Simulation summary

| compound | system | method | remark | result |
|---|---|---|---|---|
| wurtzite AlN with Zn on 16.7% of the cation sites and Ge on 16.7% of the cation sites | stress-free, one quasi-random Al32Zn8Ge8N48 cell, single domain | r²SCAN+rVV10 | not checked against measurements | piezoelectric constant e33 1.11 C/m²; piezoelectric constant e31 -0.51 C/m²; piezoelectric constant e15 -0.32 C/m²; piezoelectric constant e31,f of a clamped film -0.81 C/m² |
| polar orthorhombic ZrO$_{2}$ (space group 29) with cation-site Co at 9.38% and compensating O vacancies on 4.69% of the O sublattice | zero external stress, one Zr$_{29}$Co$_{3}$O$_{61}$ SQS supercell, one domain, index 1 for the long axis and 3 for the polar axis, pointing along P relative to fluorite | r²SCAN+rVV10 | not checked against measurements | piezoelectric constant e33 -0.76 C/m²; piezoelectric constant e31 -0.47 C/m²; piezoelectric constant e32 -1.20 C/m²; piezoelectric constant e15 -0.02 C/m²; piezoelectric constant e24 0.65 C/m² |
| wurtzite Al0.75Sc0.25N with Mg on 8.33% of the cation sites and Si on 8.33% of the cation sites | stress-free, one quasi-random Al28Sc12Si4Mg4N48 cell, single domain | HSE06 | not checked against measurements | piezoelectric constant e33 2.27 C/m²; piezoelectric constant e31 -0.70 C/m²; piezoelectric constant e15 -0.28 C/m²; piezoelectric constant e31,f of a clamped film -1.90 C/m² |
| polar orthorhombic HfO$_{2}$ (space group 29) with cation-site La at 6.25% and compensating O vacancies on 1.56% of the O sublattice | (001) film with ε$_{xx}$ = ε$_{yy}$ = -1% in the film plane, one quasirandom Hf$_{30}$La$_{2}$O$_{63}$ supercell, monodomain, index 1 for the long axis, index 3 for the polarization direction relative to fluorite | r²SCAN+rVV10 | not checked against measurements | piezoelectric constant e33 -1.18 C/m²; piezoelectric constant e31 -1.23 C/m²; piezoelectric constant e32 -1.50 C/m²; piezoelectric constant e15 -0.17 C/m²; piezoelectric constant e24 0.66 C/m² |
| wz-GaN with Sc on 33.3% of all cation sites, added plane by plane to adjacent (0001) layers | Ga$_{32}$Sc$_{16}$N$_{48}$ supercell, cell relaxed to zero stress, no domain walls | r²SCAN | not checked against measurements | piezoelectric constant e33 0.92 C/m²; piezoelectric constant e31 -0.34 C/m²; piezoelectric constant e15 -0.35 C/m²; piezoelectric constant e31,f of a clamped film -0.70 C/m² |
| polar orthorhombic (Pca21) HfO2 with Y on 12.5% of the cation sites and F on 6.25% of the anion sites | stress-free, one quasi-random Hf28Y4O60F4 cell, single domain, axis 1 the long one and 3 along the polarization as counted from fluorite | PBEsol | not checked against measurements | piezoelectric constant e33 -1.08 C/m²; piezoelectric constant e31 -1.09 C/m²; piezoelectric constant e32 -1.14 C/m²; piezoelectric constant e15 -0.13 C/m²; piezoelectric constant e24 0.63 C/m² |
| polar orthorhombic (Pca21) ZrO2 with Ga on 12.5% of the cation sites and F on 6.25% of the anion sites | stress-free, one quasi-random Zr28Ga4O60F4 cell, single domain, axis 1 the long one and 3 along the polarization as counted from fluorite | r²SCAN+rVV10 | not checked against measurements; functionals disagree widely | piezoelectric constant e33 -1.55 C/m² |
| Pca2₁ ZrO$_{2}$ with 12.5% Y on cation sites and compensating vacancies on 3.12% of O sites, dopants filling adjacent cation planes perpendicular to the b axis in turn | unstressed Zr$_{28}$Y$_{4}$O$_{62}$ supercell, single-domain, long axis labelled 1, positive 3 along the polarization relative to the fluorite parent phase | r²SCAN | not checked against measurements; the polar phase is strongly distorted; functionals disagree widely | piezoelectric constant e33 -0.39 C/m² |
| magnesium- and titanium-codoped wurtzite AlN, with 16.7% and 16.7% of cation sites occupied, respectively | (0001) film, biaxial strain ε = 0%, one Al$_{32}$Mg$_{8}$Ti$_{8}$N$_{48}$ quasirandom cell, no domain walls | r²SCAN | not checked against measurements | piezoelectric constant e33 1.82 C/m²; piezoelectric constant e31 -0.56 C/m²; piezoelectric constant e15 -0.21 C/m²; piezoelectric constant e31,f of a clamped film -1.39 C/m² |
| polar orthorhombic Hf$_{0.5}$Zr$_{0.5}$O$_{2}$ (space group 29) with cation-site Ga at 6.25% and compensating O vacancies on 1.56% of the O sublattice | (001) film with ε$_{xx}$ = ε$_{yy}$ = 0% in the film plane, one quasirandom Hf$_{15}$Zr$_{15}$Ga$_{2}$O$_{63}$ supercell, monodomain, index 1 for the long axis, index 3 for the polarization direction relative to fluorite | r²SCAN | not checked against measurements | piezoelectric constant e33 -1.13 C/m²; piezoelectric constant e31 -1.85 C/m²; piezoelectric constant e32 -1.60 C/m²; piezoelectric constant e15 -0.30 C/m²; piezoelectric constant e24 0.87 C/m² |
| polar orthorhombic ZrO$_{2}$ (space group 29) with cation-site Y at 6.25% and compensating O vacancies on 1.56% of the O sublattice | (111) film with ε$_{xx}$ = ε$_{yy}$ = +1% in the film plane, one quasirandom Zr$_{30}$Y$_{2}$O$_{63}$ supercell, monodomain, index 1 for the long axis, index 3 for the polarization direction relative to fluorite | r²SCAN+rVV10 | not checked against measurements | piezoelectric constant e33 -1.33 C/m²; piezoelectric constant e31 -1.54 C/m²; piezoelectric constant e32 -1.81 C/m²; piezoelectric constant e15 -0.22 C/m²; piezoelectric constant e24 0.73 C/m² |
| wurtzite Ga$_{0.75}$Sc$_{0.25}$N doped with 4.17% Gd on the cation sites | zero pressure, one Ga$_{34}$Sc$_{12}$Gd$_{2}$N$_{48}$ SQS, single-domain state | LDA | not checked against measurements | piezoelectric constant e33 1.76 C/m²; piezoelectric constant e31 -0.56 C/m²; piezoelectric constant e15 -0.30 C/m²; piezoelectric constant e31,f of a clamped film -1.46 C/m² |